- monoclinic Zn4Au3Pt2 (C2/m): r2SCAN formation enthalpy -0.35 eV atom⁻¹
- rhombohedral ZnMgSe2 (R3m): r²SCAN+rVV10 electron eff. mass (ab plane) 0.15 m0, electron effective mass along [001] 0.21 m0
- orthorhombic MnSrBaTe3 (Pnma): r²SCAN+rVV10 main component V_zz of the EFG tensor at Ba -3.61 ×10²¹ V/m², quadrupole asymmetry parameter for barium 0.05, Ba NQCC (absolute value) 20.6 MHz, highest NQR transition frequency for Ba 10.3 MHz, main component V_zz of the EFG tensor at Sr 2.27 ×10²¹ V/m², quadrupole asymmetry parameter for strontium 0.78
- tetragonal Zr4ScP5 (I4/mmm): r2SCAN absorptive part of the interband relative permittivity at 0.5 eV 35, absorptive part of the interband relative permittivity at 0.75 eV 16, absorptive part of the interband relative permittivity at 1 eV 11, absorptive part of the interband relative permittivity at 1.25 eV 7.1, absorptive part of the interband relative permittivity at 1.5 eV 7.0, absorptive part of the interband relative permittivity at 2 eV 7.7